Formula & Symmetry & Case & Theory & Remark & Result \\
\hline
wurtzite BeO & - & Cr$_\text{i}$ center & r2SCAN with HSE06 band edges & a lower state may be missing; a charge may not be stable; a further charge may be stable; the carriers may be the host's own & highest stable defect charge state 4 e \\
cubic ordered Mg$_{0.75}$Cd$_{0.25}$Te & P-43m & Zr$_\text{Cd}$ center, atomically ordered alloy & r2SCAN+rVV10 with HSE06 band edges & a further charge may be stable & highest stable defect charge state 2 e; lowest charge state that is stable 0.00 e \\
HfO2 & P42/nmc & Er on Hf's site & HSE06 & not checked against measurements & highest stable defect charge state 1 e; lowest charge state that is stable -1 e \\
wurtzite CdSe & P63mc & K on Cd's site & DD-RSH-CAM & a lower state may be missing; a further charge may be stable; this method missed its lab check & highest stable defect charge state 1 e; lowest charge state that is stable -1 e \\
HfZrO4 & P-1 & Cd on Zr's site, an ordered alloy & r2SCAN with HSE06 band edges & a further charge may be stable & highest stable defect charge state -1 e; lowest charge state that is stable -2 e \\
Si on Sn's site in free-standing monolayer SnO & - & - & dielectric-dependent range-separated hybrid r2SCAN & - & most positive thermodynamically stable charge 2 e; stable charge state, min. -1 e \\
cubic ordered Mg$_{0.125}$Zn$_{0.875}$Se & F-43m & C$_\text{Se}$ center, site 16e of an ordered alloy, neighbours 3×Zn and 1×Mg, ⟨d⟩ = 2.47 Å & DD-RSH-CAM & - & highest stable defect charge state 2 e; lowest charge state that is stable -2 e \\
stibnite Sb$_{2}$S$_{3}$ & Pnma & Sn$_\text{S}$ center, substitutional on Wyckoff letter c (multiplicity 4), antimony coordination number 3, mean neighbour distance 2.75 Å & HSE06 & a charge may not be stable; a further charge may be stable & highest stable defect charge state 6 e \\
ferroelectric LiTaO$_{3}$ & R3c & Ag$_\text{i}$ center & HSE06 & a lower state may be missing; the carriers may be the host's own; a charge may not be stable; a further charge may be stable; this method missed its lab check & highest stable defect charge state 5 e \\
rhombohedral LaAlO$_{3}$ & - & Fe$_\text{Al}$ center & DD-RSH-CAM & a further charge may be stable; this method missed its lab check & highest stable defect charge state 3 e; lowest charge state that is stable -1 e \\
zinc-blende InSb & F-43m & Rh on In's site & DD-RSH-CAM & a charge may not be stable; this method missed its lab check & highest stable defect charge state 0.00 e; lowest charge state that is stable -1 e \\
orthorhombic Ta$_{3}$N$_{5}$ & - & Pd$_\text{Ta}$ center, substitutional on Wyckoff letter c (multiplicity 4), nitrogen coordination number 6, mean neighbour distance 2.08 Å & DD-RSH-CAM & a further charge may be stable & highest stable defect charge state 3 e \\
trigonal YOF & - & Pd$_\text{i}$ center & DD-RSH-CAM & a further charge may be stable; a lower state may be missing; the carriers may be the host's own; a charge may not be stable; this method missed its lab check & highest stable defect charge state 4 e \\
galena (PbS) & Fm-3m & interstitial Si & HSE06 & a further charge may be stable; a lower state may be missing; this method missed its lab check & highest stable defect charge state 4 e; lowest charge state that is stable 0.00 e \\
cristobalite-like GeSe2 & I-42d & interstitial Ag & DD-RSH-CAM & a lower state may be missing; a further charge may be stable; this method missed its lab check & highest stable defect charge state 1 e \\
luzonite Ga3AlAs4 & P-43m & Nb on Ga's site, an ordered alloy & DD-RSH-CAM & - & highest stable defect charge state 1 e; lowest charge state that is stable 0.00 e \\